First-principles data

When NaLiCl2 (#123) is calculated with PET-OMat-S (machine-learned potential), the ΔH_mix relative to NaCl (Fm-3m) and LiCl (Fm-3m) is 37.56 meV atom⁻¹.